otherwise clean Si(001)-2×1, reaction SiH2* → Si* + H2(g) (elimination from an adsorbed fragment; the group's H leaves with one of its own H atoms) bridging neighbouring atoms of two dimers in one row (Si and Si), 2.36 nm² cell by rev-vdW-DF2//r2SCAN+rVV10 (remark: not checked against measurements; the reference surface relaxed to a lower form) → activation energy barrier (E<sub>a</sub>) 1.84 eV, activation energy of the reverse reaction starting from the adsorbed products 0.78 eV